Calculated properties

Compound, Space group, Method, Average volume per atom [A^3/atom]
Ti4As5, P-3m1, DFT-r2SCAN, 18.5
tetragonal NiAl12, I4/mmm, DFT-r2SCAN, 15.3
orthorhombic SrMgHfO4, Pmc2_1, DFT-r2SCAN, 12.3
orthorhombic CsNiGe, Pnma, DFT-r2SCAN, 32.0